1. Co2Cu2InAl in P-6m2: AM05 magnetization M 0.3 μ_B/atom
2. FeN (iron mononitride) in P6_3/mmc, hexagonal: DFT (LDA) magnetization M 0.8 μ_B/atom
3. Co2Si in P-62m, at 5 GPa: PBE+rVV10L magnetization M 0.5 μ_B/atom
4. Co2 Pd1 Pt1 in P2_1/m, monoclinic, on the lattice of Co2PdNi: optB88-vdW magnetization M 1.0 μ_B/atom
5. PbRuO3 in Pm-3m: DFT (r2SCAN) magnetization M 0.4 μ_B/atom
6. Cu1 S2 V1 in P-3m1, trigonal: DFT-PBE (remark: not the ground state) magnetization M 0.5 μ_B/atom
7. Co1 Fe2 O8 V2 in Cmce, orthorhombic: PBE+U magnetization M 0.8 μ_B/atom
8. Al1 O6 Ti1 Y2 in Fm-3m, cubic: DFT-PBEsol magnetization M 0.0 μ_B/atom
9. MoCo2Al in Fm-3m: DFT-PBEsol magnetization M 0.6 μ_B/atom
10. Fe1 Mn1 O6 Sr2 in P4/mmm, tetragonal, +0.75% shear strain between [110] and [001]: DFT-PBE magnetization M 0.7 μ_B/atom
11. CdCl2-type nickel(II) chloride, +2% biaxial strain in the (0001) plane: hybrid DFT (HSE06) magnetization M 0.7 μ_B/atom
12. B2 Fe3 Ni1 in Cmcm, orthorhombic, +2% biaxial strain in the (001) plane: DFT (r2SCAN) magnetization M 1.2 μ_B/atom
13. Fe1 Mn3 Ni1 Pd3 in Imm2, orthorhombic, +3% uniaxial strain along [100], other dimensions held: DFT-PBE (remark: not the ground state) magnetization M 2.1 μ_B/atom
14. γ-HMnO2 in P2_1/c, monoclinic: hybrid DFT (HSE06) magnetization M 0.0 μ_B/atom
15. F12 Ni3 Rb4 Zn1 in Im-3m, cubic: DFT (r2SCAN) magnetization M 0.1 μ_B/atom
16. CrSe2, sheet, +2% uniaxial strain in its plane, at right angles to a shortest lattice vector: LDA (VWN) magnetization M 0.7 μ_B/atom